formula & symmetry & functional & formation energy from the elements [eV/atom] \\
\hline
intermetallic TaZn$_3$ & P$\bar{6}$m2, #187 & PET-OMat-S (machine-learned potential) & 0.05 \\
tin mercury selenide SnHgSe$_2$ & I$\bar{4}$2d, #122 & LDA & -0.14 \\
La$_3$CP & Cmcm, #63 & GGA-PBEsol & -0.63 \\
Sc$_2$H$_2$FBr$_3$ & P3m1, #156 & PET-MAD-S 1.6+D3(BJ) (machine-learned potential) & -1.95 \\